Calculated properties

PBEsol on r2SCAN geometries gives the model's only Ru atom bonded to nine Ru and two Al in the electrode in a stack of Ru(0001)/a-Al$_{2}$O$_{3}$/Ru(0001) (remark: atoms' shifts narrowly missed their lab check; one small model of the interface; the stack has a lower, rebuilt form) an initial-state Ru 3d binding-energy shift (relative to the mean line inside the electrode) of -0.33 eV.